Simulation summary

Calculations on a parallel bilayer of H-MoTe2 midway between AbA BcB and AbA CaC stacking (under a vertical pressure of 1 GPa, sites lettered from the bottom, anions in capitals) with r2SCAN+rVV10 (remark: not checked against measurements) yield an energy (enthalpy) relative to AbA BcB stacking of 27.20 meV per unit cell and an interlayer spacing between the facing atomic planes of 3.541 Å.
With r2SCAN+rVV10, we obtain for an O atom (bonded to C and Ti, and to Si of the surface) of intact adsorbed Ti(OMe)4 on a-SiO2 (4.1 OH/nm²) (coverage 0.69 per nm²) (remark: one small patch, and a learned potential made the glass; the surface is metastable, as it has a lower form) a bond length O-C of 1.44 Å, a bond length O-Ti of 2.12 Å, a bond length O-Si (to the surface) of 1.71 Å and a height above the adsorbate-free surface's top heavy atom of 0.2 Å.